First-principles data

ZrCl<sub>4</sub> on the α-cristobalite SiO<sub>2</sub>(101) facet with 4.9 NH<sub>2</sub> moieties per nm², coverage 0.61 × 10¹⁴ cm⁻², molecular state | ωB97M-V//r²SCAN+rVV10 (remark: not checked against measurements; the surface is metastable, as it has a lower form) | adsorption energy, negative when adsorption is favourable: -1.82 eV
layered hexagonal (held flat) GaN with Zn on 16.7% of the cation sites and Sn on 16.7% of the cation sites, stress-free, one quasi-random Ga32Zn8Sn8N48 cell | HSE06 on r²SCAN+rVV10 geometries (remark: this method missed its lab check) | computed band gap (counting any defect levels): 1.6 eV
m-hafnium(IV) oxide, interstitial Ni, overall spin moment 0 μB when the defect charge is 0, 1 μB when it is -1 | HISS (remark: a lower electronic state was found; one charge is never the lowest (negative U); the host also self-traps holes; such values missed their lab check) | spectral width of the emission at T = 0 K (h⁺ capture, initial q = -1): 0.57 eV
wurtzite AlN (space group P63mc), B on Al's site next to Li on Al's site, charge -2, C1 symmetry | HSE06 at r²SCAN's lattice | defect bond length d_B-N (shortest): 1.548 Å
AuAl2 (space group Fm-3m), V migration by the vacancy mechanism, on Al's site, paired with a vacancy of Al | PBEsol on r²SCAN geometries | μ(V) in the lowest-energy state: 1.08 μB
bare Ag(111), ordered monolayer of the sulfonic acid C18H38O3S (R-SO3H → RSO3* + ½ H2, R = octadecyl), 3.97 molecules per nm², 2 per cell | rev-vdW-DF2 (remark: this kind of calculation missed its lab check; such changes were mostly too negative) | work function change upon coating: -1.04 eV
CuCl(110), reaction Cu* + Cl* + NH3(g) → Cu vacancy + CuCl(NH3)(g) at a top Cu atom (originally bonded to 3 Cl), 1.60 nm² cell | r²SCAN+rVV10 (remark: not checked against measurements; the whole slab distorted, so it may not be the real surface) | total reaction energy per atom removed: 0.95 eV
pristine RuAl(110), O atom (bonded to H and C, and to Ru of the surface) of intact adsorbed phenol, surface concentration Γ = 1.00 nm⁻² | r²SCAN on r²SCAN+rVV10 geometries | Bader charge on O in the ground state: -1.21 e | Q<sub>Bader</sub> of O (final state, incl. core-hole charge): -0.84 e | Bader electron gain ΔN of the adsorbate in response to core ionization (overestimates the transferred charge): 0.66
In-site-doped InP (F-43m) with 6.1×10²⁰ Y atoms per cm³ (3.12% of that sublattice), periodically repeated neutral impurity, at the pure host's r2SCAN+rVV10 lattice constants, SOC not included | TASK on r²SCAN geometries (remark: the same calculation in HSE06 missed its lab check) | computed change in E<sub>g</sub> with doping (host-like valence edge to host-like conduction edge): 0.108 eV
the transition state for diffusion of O into the Cu(100) surface, the most weakly bound atom of an adsorbed layer of 5.1 O atoms/nm² (3 per cell), with the others left on the surface, between its most stable site on the surface and that up to 2.15 Å deep | rev-vdW-DF2 | z(O) − z(top atoms of clean surface): -0.66 Å | O–Cu nearest-neighbour distance: 1.94 Å | shortest distance from this oxygen atom to another oxygen atom of the layer: 2.77 Å | QTAIM charge of O: -1.01 e
polar Pca2₁ phase of ZrO<sub>2</sub> with 3.12 cat.% Ge and 3.12 cat.% Ce, zero stress, one Zr<sub>30</sub>GeCeO<sub>64</sub> special quasirandom structure (SQS) | r²SCAN+rVV10 | cell volume per cation: 34.08 Å3 | average polar distortion amplitude per anion, measured from the fluorite positions: 0.260 Å
amorphous Ga<sub>2</sub>O<sub>3</sub>, Ga atom (with a share of the trapped electrons; neighbours O at 1.87, 1.87 and 1.92 Å; nearest metal Ga at 2.33 Å; 2.49 Å from the defect) at interstitial H (charge -1; as a hydroxyl; nearest metals Ga at 2.5 Å, Ga at 2.5 Å, Ga at 2.8 Å, Ga at 2.9 Å and Ga at 3.1 Å) | r2SCAN (remark: a learned potential made the glass; metals trap two of the electrons) | defect-induced increase in the s-electron population of the atom's sphere: 0.10
cubic hafnium(IV) carbide (HfC) (space group Fm-3m, no. 225), Pd on the Hf site, element-rich limits at μ<sub>i</sub> = μ<sub>i</sub>(pure element) or where a vacancy formation energy reaches zero, other compounds neglected | PBEsol on r²SCAN geometries (remark: not checked against measurements) | dissolution energy of Pd from bulk Pd (Hf-rich): 4.64 eV | dissolution energy of Pd from bulk Pd (C-rich): 3.42 eV
amorphous phase of InGaZnO<sub>4</sub> (270 K/ps quench), O vacancy holding one H (charge 0; as H on metal; the missing O was bonded to 2 In and 1 Ga; nearest metals Ga at 1.9 Å, In at 2.3 Å, Zn at 2.7 Å, In at 2.7 Å and In at 3.6 Å) | HSE06 on r²SCAN geometries (remark: not checked against measurements; a learned potential made the glass; it may ionize in a larger cell; this form is never the stable one in HSE06) | standard deviation of the full EPR spectrum due to In, Ga and H hyperfine splittings: 170.4 mT | root-mean-square width of the entire electron spin resonance spectrum arising from indium, gallium and hydrogen hyperfine interactions (neglecting the nucleus that broadens it most): 25.7 mT | unpaired-spin participation ratio relative to the cell size (about 170 atoms): 0.018
fluorinated ZnO(10-10) (wurtzite) with F at 11.9 per nm², surface Zn atom (bonded to 2 O and F, and to 2 F of the adsorbate; 2.5 Å below the adsorbate-free surface's top heavy atom) beside reacted NF3 (split into NO (with O from the slab, with no bond to the surface) and 3 × F (on Zn)), surface concentration Γ = 0.75 nm⁻² | r²SCAN on r²SCAN+rVV10 geometries (remark: the surface is metastable, as it has a lower form; other products may be lower) | Bader charge on Zn in the ground state: 1.39 e | Q<sub>Bader</sub> of Zn (final state, incl. core-hole charge): 1.99 e
the aqueous half-reaction [VO2F2(OH)]²⁻ + H⁺ + e⁻ ⇌ [VOF2(OH)2]²⁻ | ωB97M-V/SMD//B3LYP-D4 with no outer waters (remark: this method missed its lab check; the method's mean absolute error on like measurements is 0.49 V) | standard reduction potential E° versus the standard hydrogen electrode: 0.91 V